Computed values

gas-phase dissociative electron attachment e⁻ + WCl5(SMe) → WCl5⁻ + SMe by r²SCAN-D4//ωB97X-D3(BJ) (remark: not checked against measurements) → thermodynamic energy threshold E_thr at 0 K -1.50 eV
amorphous Si3N4 with 4.3 NH2 and 4.3 NH per nm², reaction C5H7O2* + H2 → Hacac + H* at a full inhibitor layer of acetylacetone (enol) (bound by Hacac + NH2* → C5H7O2* + NH3; 3.4 per nm²), 1.16 nm² cell, gas at 10 Pa by transition-state theory on rev-vdW-DF2//r²SCAN+rVV10 (remark: r2SCAN+rVV10 missed its lab check on layers' densities and losses; a higher saddle may lie on the way; its edge-sharing tetrahedra may be unusually reactive; one patch of a glass that a learned potential made; the loss may only thin the layer; the slab has a lower form) → log10 of the net rate per site in s⁻¹ at 150 °C, for this reaction in the absence of competing ones -20.4, log10 of the net rate per site in s⁻¹ at 250 °C, for this reaction in the absence of competing ones -16.0, log10 of the net rate per site in s⁻¹ at 350 °C, for this reaction in the absence of competing ones -13.0, log10 of the net rate per site in s⁻¹ at 450 °C, for this reaction in the absence of competing ones -10.8
amorphous SiO2 film surface with an areal OH density of 4.1/nm², isopropanol adsorbed, 1.45 nm² cell, gas at 10 Pa by transition-state theory on HSE06-D3(BJ)//r²SCAN+rVV10 (remark: not checked against measurements; one patch of a glass that a learned potential made; the slab has a lower form) → base-10 logarithm of the equilibrium fractional coverage of the intact adsorbate at 250 °C, without reactions -3.1
Al3Zr (I4/mmm), randomly placed interstitial O atoms, D023 structure, 5.8 per 100 lattice sites, atoms at rest, averaged over directions by PBEsol + Kubo-Greenwood (remark: not checked against measurements) → residual resistivity ρ_0 140 micro-ohm cm, ρ_res/c (c = defect concentration) 24 μΩ cm per % of sites
gas-phase dissociation ZrCpCl⁻ → ZrCp⁻ + Cl by ωB97M-V//ωB97X-D3(BJ) (remark: not checked against measurements; a ground state's spin is unsure; spin-contaminated) → 0 K dissociation energy 5.67 eV
bare Mo(110), reaction MoO2Cl2 → MoO2Cl* + Cl* at a full inhibitor layer of trimethoxy(propyl)silane (bound by Si(nPr)(OMe)3 → SiC5H13O2* + CH2O* + ½ H2; 2.0 per nm²), 1.54 nm² cell, gas at 10 Pa by transition-state theory on r²SCAN+rVV10 (remark: not checked against measurements; from a constrained structure, not a true saddle; the adsorbed precursor is ionized, so this holds only at about one per cell; the inhibitors move aside, over an unknown barrier; the product can fall back, so it assumes a further step that takes 1 s; the top may be a constrained point on the way into the layer; with estimated vibrations) → log10 of the net rate per site in s⁻¹ at 250 °C, for this reaction in the absence of competing ones 3.7, log10 of the net rate per site in s⁻¹ at 400 °C, for this reaction in the absence of competing ones 2.9, log10 of the net rate per site in s⁻¹ at 550 °C, for this reaction in the absence of competing ones 1.6
surface reaction Al(CH3CH(CH2)CH3)2(ads) → Al(CH3CH(CH2)CH3)(ads) + CH3CH(CH2)CH3(ads) on NiAl(110) with Al/Ni termination by rev-vdW-DF2 (remark: this method puts whole depositions too far uphill) → energy of reaction with all species adsorbed separately 0.37 eV
adsorbate-free Ru(0001), N atom (bonded to 2 C and Hf, and to Ru of the surface; one of 3 alike) of intact adsorbed Hf(NEtMe)4, coverage 0.63 per nm² by r²SCAN ΔSCF on r²SCAN+rVV10 geometries (remark: its lab check passed, but had no case like this) → binding energy of the N 1s photoemission line (zero at the Fermi level, calibrated using one measured line) 398.61 eV
amorphous indium gallium zinc oxide with an atomic ratio of In:Ga:Zn = 1:3:6, O atom (bonded to 1 In, 1 Ga and 2 Zn; to 1 In, 1 Ga and 1 Zn without the defect; 3.38 Å from the defect) at interstitial H (charge -1; as H on metal; nearest metals Zn at 1.7 Å, In at 1.9 Å, Zn at 2.8 Å, Zn at 2.9 Å and Zn at 3.2 Å) by HSE06 on r²SCAN geometries (remark: such values missed their lab check; a learned potential made the glass; usually not the lowest form at this charge; the sign means little, as η is near 1) → ¹⁷O quadrupole coupling constant (C_Q) -2.15 MHz
gaseous Zn(tBu)2, name: bis(tert-butyl)zinc by B2GP-PLYP-D3(BJ)//ωB97X-D3(BJ) (remark: not checked against measurements; the ion is at best metastable) → AEA -0.25 eV, anion VDE 0.39 eV
intermediate complex in the ligand exchange RuCl4 + BH3 → RuHCl3 + BH2Cl in the gas phase, singlet, with both the old and the new bonds by r²SCAN-D4//ωB97X-D3(BJ) (remark: not checked against measurements; a ground state's spin is unsure) → ΔH(298 K) relative to separated reactants -106.1 kJ mol⁻¹
oxygen vacancy with 2 incorporated hydrogen atoms near the interface of amorphous HfO2 on amorphous In2O3, 5.4 Å into the amorphous HfO2 from interface 1 by r2SCAN (remark: one site in one model; a nearby site is lower; a lower state of another sort isn't counted; a lower structure may be missing; the passivant doesn't stay bonded at the defect; not checked against measurements) → passivation reaction energy referenced to H2 molecules, with the Fermi level at mid-gap of amorphous In2O3 (negative = exothermic) -2.83 eV